First-principles data

According to DFT-r2SCAN, FeRh2Cu in Fm-3m has a reflectance at 450 nm of 66 %, a reflectance at 550 nm of 66 %, a reflectance at 633 nm of 65 % and a reflectance at 650 nm of 64 %.
According to DFT-r2SCAN, BaNiIrZn in R3m has a volume-specific absorption cross-section σ_abs/V of a small sphere in H₂O (400–700 nm) of 16 μm²/μm³ and a volume-specific absorption cross-section σ_abs/V of a small sphere in H₂O (700–1350 nm) of 5.2 μm²/μm³.